{"formula": "amorphous indium zinc oxide with an atomic In:Zn ratio of 2:1", "case": "In atom (bonded to 6 O; 3.85 Å from the defect) at an O vacancy holding two H (charge 0; as two H on metals; the missing O was bonded to 4 In; nearest metals In at 2.1 Å, In at 2.2 Å, In at 2.7 Å, In at 3.0 Å and In at 3.5 Å)", "xc": "DFT-r2SCAN", "remark": "such values missed their lab check, which had only other elements; a learned potential made the glass; the structure isn't a minimum in HSE06", "QCC C_Q for In-115 [MHz]": -262, "EFG asymmetry parameter η": 0.72}
{"formula": "(101) surface of α-cristobalite SiO₂ with a single-silanol density of 4.9 nm⁻²", "case": "etch step (*O)3SnF + H2O(g) → (*O)2SnF(OH)···*OH (H2O adding across the Sn-O back bond; Sn in place of the reacting Si atom), 1.63 nm² supercell", "xc": "rev-vdW-DF2//r²SCAN+rVV10", "remark": "not checked against measurements", "ΔE_ads prior to reaction (< 0 when bound) [eV]": -0.86, "reaction energy from separated reactants to product [eV]": -0.56, "net energy change from non-interacting reactants to product at the preferred site among those tested [eV]": -0.63}
{"formula": "gas-phase reaction SnCl4(OH2) → SnCl4 + H2O", "xc": "CCSD(T)//PBE0-D3(BJ)", "remark": "not checked against measurements", "bond-breaking enthalpy at 298 K [kJ/mol]": 22.0}
{"formula": "baddeleyite-type HfO₂", "case": "phosphorus dopant on a hafnium site, defect charge +1, P in a relaxed off-site position, scattering by free carriers excluded, 1e20 defects per cm³, mean over crystal directions", "xc": "PBEsol (partly with r²SCAN force constants) + T-matrix and Boltzmann transport", "remark": "the same calculation in r2SCAN missed its lab check on dopants that give free carriers; the defect's scattering is probably a little low; the host's anharmonic force constants fit less well than usual", "lattice contribution to thermal conductivity at 300 K including boundary scattering with L_b = 20 nm [W/mK]": 4.12, "lattice contribution to thermal conductivity at 300 K including boundary scattering with L_b = 100 nm [W/mK]": 5.77, "lattice contribution to thermal conductivity at 300 K including boundary scattering with L_b = 1000 nm [W/mK]": 7.75}
{"formula": "dicobalt hexacarbonyl tert-butylacetylene adsorbed on Si(100)-(2×1), with one OH and one H on each dimer, and every OH on the same side of the row", "case": "molecularly adsorbed at 0.42 per nm²", "xc": "r²SCAN+rVV10", "q_ads (Bader, net) [e]": -0.01, "shift in the local vacuum level above the surface upon adsorption [eV]": 0.08}
{"formula": "amorphous indium gallium oxide with an atomic In:Ga ratio of 1:1", "case": "O atom (neighbours In at 2.19 Å (which has 4 O), In at 2.20 Å (5 O), In at 2.21 Å (6 O), In at 2.24 Å (5 O); 2.76 Å from the defect) at an O vacancy (charge 0; the missing O was bonded to 2 In and 1 Ga; nearest metals Ga at 1.7 Å, In at 1.9 Å, In at 2.0 Å, Ga at 3.7 Å and In at 3.7 Å)", "xc": "HSE06 ΔSCF on r²SCAN geometries", "remark": "not checked against measurements; a learned potential made the glass; the structure isn't a minimum in HSE06", "ΔBE(O 1s) relative to the O mean in the defect-free film [eV]": -0.20}
{"formula": "gas-phase reaction Si(CH3)3(OCH3) + Si(OH)2(OSiH3)2 → Si(CH3)3(OSi(OH)(OSiH3)2) + CH3OH", "case": "second reactant: a molecular model of a geminal silanol; surface modeled: silica", "xc": "r²SCAN-D4//ωB97X-D3(BJ)", "remark": "not checked against measurements", "ΔH‡(298 K) relative to separated reactants on the singlet surface [kJ/mol]": 87.8}
{"formula": "amorphous oxide with a metal composition of In:Ga:Zn = 1:2:1", "case": "O atom (bonded to 3 Ga; 3.13 Å from the defect) at interstitial H (charge -1; as H on metal; nearest metals Zn at 1.8 Å, In at 1.9 Å, Zn at 2.8 Å, Ga at 3.0 Å and Zn at 3.2 Å)", "xc": "DFT-r2SCAN", "remark": "such values missed their lab check; a learned potential made the glass; usually not the lowest form at this charge; includes a lasting rearrangement of the glass", "¹⁷O C_Q [MHz]": 4.71, "EFG asymmetry parameter η": 0.43}
{"formula": "one Ta atom on free-standing pristine monolayer 1H-MoSe2", "xc": "rev-vdW-DF2 on r²SCAN+rVV10 geometries", "remark": "not checked against measurements; the top is a crossing of two electronic states; a trap on the path costs more to leave; the highest hop lies on one face, not in the crossing", "penetration barrier through the sheet from the landing site [eV]": 0.23}
{"formula": "the reaction SiH3OC(CH3)(CHC(CH3)(O))* → acac* + SiH3* on Ir(211)", "case": "acac: acetylacetonate", "xc": "harmonic transition-state theory on rev-vdW-DF2", "remark": "this method missed its lab check on barriers; a lower, chelated state may have been missed; the path may rise further; the barrier may be far too high, as the path may not begin at the reactant's lowest pose; it probably has a faster way to split; only an estimate, as no saddle converged; a reactant or product has no intact minimum; further bonds break past the saddle", "base-10 logarithm of the forward reaction rate constant in s⁻¹ at 200 °C": 9.2, "base-10 logarithm of the forward reaction rate constant in s⁻¹ at 300 °C": 9.8, "base-10 logarithm of the forward reaction rate constant in s⁻¹ at 400 °C": 10.2}
{"formula": "single W adatom on freestanding monolayer graphene with a divacancy edged by 4 alternating N and O dopants", "case": "saddle-point geometry for through-sheet diffusion", "xc": "r²SCAN+rVV10", "remark": "the spin state depends on the k-mesh", "m_Hirshfeld(W) [μ_B]": 0.07, "total magnetic moment [μ_B]": 0}
{"formula": "corundum (Al₂O₃)", "case": "carbon dopant on an oxygen site neighboring hydrogen in an interstitial position, lowest-energy configuration for each charge state", "xc": "DFT-HSE06", "remark": "the supercell may bias an open shell's anisotropy; not checked against measurements", "change in defect formation energy at -1.5% volumetric strain under hydrostatic deformation, charge state 0 [meV]": 157, "change in defect formation energy at +1.5% volumetric strain under hydrostatic deformation, charge state 0 [meV]": -154, "E_form(ε_biax = -2%) − E_form(ε_biax = 0), (001) plane, q = 0 [meV]": 215, "E_form(ε_biax = +2%) − E_form(ε_biax = 0), (001) plane, q = 0 [meV]": -242, "E_form(ε = -1%) − E_form(ε = 0), uniaxial σ ∥ [100], q = 0, lowest-energy orientation [meV]": 16, "E_form(ε = +1%) − E_form(ε = 0), uniaxial σ ∥ [100], q = 0, lowest-energy orientation [meV]": -64}